compound; symmetry; case; functional; remark; result
β-Si₃N₄(0001) functionalized with 6.0 NH₂ and 6.0 NH per square nanometer; -; reaction N-H* + Y(MeCp)3 → N-Y(MeCp)2* + MeCpH (first ligand exchange), simulation box cross-sectional area: 1.50 nm2; transition-state theory on HSE06-D3(BJ)//r2SCAN+rVV10; r2SCAN+rVV10 missed its lab check on barriers; "log_10 k(100 °C) for barrier crossing by the adsorbed reactant (k in s⁻¹) -11.0; log_10 k(200 °C) for barrier crossing by the adsorbed reactant (k in s⁻¹) -6.1; log_10 k(300 °C) for barrier crossing by the adsorbed reactant (k in s⁻¹) -2.9; log_10 k(400 °C) for barrier crossing by the adsorbed reactant (k in s⁻¹) -0.6"
α-Al₂O₃(0001) bearing 15.3 bridging OH per nm² (hydroxylated); -; "reaction O-TiCl3* + H2O → O-TiCl2(OH)* + HCl (co-reactant's ligand exchange; following O-H* + TiCl4 → O-TiCl3* + HCl; the grafted Ti is bonded to one O and two OH of the surface), simulation box cross-sectional area: 1.37 nm2"; HSE06-D3(BJ)//r2SCAN+rVV10; -; "theoretical band gap of the thin slab before the reaction step (surface states included) 4.16 eV; highest occupied orbital energy E_HOMO of the unreacted slab (vacuum level at zero) -7.84 eV; slab LUMO energy relative to vacuum before the reaction step -3.68 eV; theoretical final-state band gap E_g of the thin slab (with surface states, without any gas-phase product) 4.63 eV; slab HOMO energy vs. vacuum after reaction (any gas-phase product removed) -7.46 eV; vacuum-aligned lowest empty level of the slab after reaction and purge of any gaseous product -2.82 eV"
Al(dmap)(CH3)2 adsorbed on Al-terminated Ni2Al3(10-11); -; dmap: 1-dimethylamino-2-propoxide; rev-vdW-DF2; this method missed its lab check; "ΔE_ads (negative for stable adsorption) -1.58 eV; formation energy referenced to solid Al and gas-phase CH₄, H₂O, NH₃ and H₂ 2.63 eV"
α-cristobalite SiO₂(101) surface with 4.9 OCH₃ groups per nm²; -; "N atom (in C6H6N; bonded to H and C, and to C of the surface; accepting an H bond from O, donating an H bond to O) of reacted aniline (split into C7H9N (with CH3 from the slab, with no bond to the surface) and H (on O)), adsorbate coverage of 0.61 per nm²"; r2SCAN on r2SCAN+rVV10 geometries; other products may be lower; "ground-state partial charge on N from Bader analysis -1.25 e; Bader charge on N in the core-hole state, including the charge of the hole -1.24 e; Bader electrons gained by the adsorbate upon core-hole creation (overestimates the charge transfer) 0.37"
excess Sb atom dissolved in P-doped SiO2 glass with P:Si of 1:8; -; averaged over the lowest-energy site in each cell; r²SCAN; "not checked against measurements; the glass is a bond-switching model"; "(3+/2+) charge transition level above the VBM 0.82 eV; (2+/1+) charge transition level above the VBM 1.68 eV; (1+/0) charge transition level above the VBM 2.94 eV; (0/1-) charge transition level above the VBM 4.13 eV"
cubic yttrium oxide; Ia3̄, No. 206; defect pair of an aluminum substitutional on yttrium and an aluminum substitutional on yttrium, charge +1, spin 1/2, on the Y site with 6 O at a mean 2.28 Å and the Y site with 6 O at a mean 2.28 Å, about C1 symmetry, nucleus: O with 1 Al at 1.97 Å and 2 Y at 2.50 to 2.52 Å, with the most spin; DD-PBE0 on HSE06 geometries; a lower, rearranged state exists; "¹⁷O Fermi contact term -49.9 MHz; ¹⁷O anisotropic HFCC A_aniso (A∥ = A_iso + 2A_aniso) -126 MHz; nuclear quadrupole coupling constant of ¹⁷O -13.9 MHz; net unpaired spin inside the atomic Voronoi polyhedron 0.847 electrons"
aluminum nitride; -; defect pair of a missing nitrogen atom and a lithium substitutional on aluminum, charge +2, spin 1/2, about Cs symmetry, nucleus: N with 4 Al at 1.87 to 1.90 Å, 2.91 Å from the atom with the most spin; HSE; -; "isotropic ¹⁴N hfcc 2.56 MHz; axial part b of the ¹⁴N hyperfine interaction (A∥ = a_iso + 2b) 2.51 MHz; ¹⁴N nuclear quadrupole coupling constant 0.24 MHz; asymmetry parameter of the electric-field-gradient (EFG) tensor 0.33; net unpaired spin inside the atomic Voronoi polyhedron 0.043 electrons; s-orbital spin population in the atom's PAW sphere 0.002 electrons"
amorphous Si₂N₂O surface bearing 1.7 NH₂ groups, 3.4 OH groups and 3.4 NH groups per square nanometer; -; "etch step (*NH)(*O)SiF2 + HF(g) → (*NH)SiF3 + *OH (HF breaking the Si-O back bond, with a neighbouring group of the surface as the proton's relay; once the site has reacted with 1 HF), the Si atom with initial neighbours F 1.58 Å, F 1.60 Å, O 1.62 Å, N 1.68 Å, cleaving its 1.62 Å bond, 1.18 nm² slab cell"; HSE06-D3(BJ)//r2SCAN+rVV10; "its edge-sharing tetrahedra may be unusually reactive; one patch of a glass that a learned potential made; one site of one small amorphous model; the surface is metastable, as it has a lower form"; theoretical band gap of the thin slab with adsorbed products, including surface states 5.09 eV
In-Ga-Zn oxide (amorphous, 1:4:1 metal atomic ratio); -; "O atom (of a hydroxyl; neighbours Ga at 1.91 Å (which has 4 O), Ga at 1.93 Å (5 O); H at 0.983 Å; 0.98 Å from the defect) at interstitial H (charge +1; as a hydroxyl; nearest metals Ga at 2.4 Å, Ga at 2.4 Å, Ga at 2.8 Å, Zn at 2.9 Å and Ga at 3.0 Å)"; LAK with a full core hole on r2SCAN geometries; "such values missed their lab check; a learned potential made the glass"; "O K-edge absorption onset shift relative to the same atom without the defect 1.51 eV; O K-edge absorption centroid shift relative to the same atom without the defect 0.84 eV"
the reaction CH3CH2CH3* → CH3CH2CH2* + H* on Co/Si-terminated CoSi2(110); -; -; RPBE//rev-vdW-DF2; -; TS energy vs. gas-phase reactant 1.34 eV
CH₄ adsorbed on Si(111) with monolayer OH termination of the top Si atoms; -; associative (non-dissociative) adsorption at 0.87 nm⁻²; ωB97M-V//r2SCAN+rVV10; "not checked against measurements; an idealized termination"; binding energy to the surface (negative if bound) -0.13 eV
Ir(c-CCHCHCHCH)(C₂H₄)₂* → Ir(C₂H₄)₂* + c-CCHCHCHCH* on Ir(100); -; -; rev-vdW-DF2; "this method puts whole depositions too far uphill; an adsorbate's ring lies on the surface, and has nearly left its metal; a bond is so stretched that an adsorbate may be little more than its pieces"; ΔE of reaction with adsorbates at infinite separation -0.08 eV